First-principles data

At the PBEsol ΔSCF on r2SCAN+rVV10 geometries level, an In atom (in C2H6In; bonded to 2 C, and to 2 O of the surface) of the adsorbed product of the step O-H* + InMe3 → O-InMe2* + CH4 on (OH + H)/AlN(10-10) (one Al-OH bond per top Al, one N-H bond per top N) (adsorption density 1.08 nm⁻²) (remark: its lab check passed, but had no case like this; the surface is metastable, as it has a lower form; its calibration, in a metal, may not carry over; the product may have lower forms) shows a core-level In 3d5/2 binding energy (from the vacuum level of the adsorbate-free surface, calibrated to one measured line) of 449.18 eV.

According to r2SCAN ΔSCF on r2SCAN+rVV10 geometries, a surface In atom (bonded to 5 O, and to O of the adsorbate; 1.5 Å below the adsorbate-free surface's top heavy atom) beside reacted acetylacetone (enol) (split into C5H7O2 (on In) and H (on O)) on fluorinated bixbyite In₂O₃(111) at a bridging F coverage of 3.4 nm⁻² (adsorption density 0.56 nm⁻²) (remark: its lab check passed, but had no case like this; its calibration, in a metal, may not carry over; other products may be lower) has a core-level In 3d5/2 binding energy (from the vacuum level of the adsorbate-free surface, calibrated to one measured line) of 450.40 eV.

At the HSE06 ΔSCF on r2SCAN+rVV10 geometries level, a surface In atom (bonded to 3 P, and to F of the adsorbate; 0.3 Å below the adsorbate-free surface's top heavy atom) beside reacted ClF3 (split into Cl (on In and P), 2 × F (on In) and F (on P)) on pristine InP(110) (adsorption density 0.68 nm⁻²) (remark: its lab check passed, but had no case like this; its calibration, in a metal, may not carry over; other products may be lower) shows a core-level In 3d5/2 binding energy (from the vacuum level of the adsorbate-free surface, calibrated to one measured line) of 449.36 eV.

At the HSE06 ΔSCF on r2SCAN+rVV10 geometries level, an In atom (in C2H6In; bonded to 2 C, and to O and F of the surface) of reacted InMe3 (split into C2H6In (on F and O) and CH3 (on Zn)) on fluorinated hexagonal (wurtzite) ZnO(10-10) with a surface F density of 11.9 nm⁻² (adsorption density 0.75 nm⁻²) (remark: its lab check passed, but had no case like this; the surface is metastable, as it has a lower form; its calibration, in a metal, may not carry over; other products may be lower) shows a core-level In 3d5/2 binding energy (from the vacuum level of the adsorbate-free surface, calibrated to one measured line) of 451.42 eV.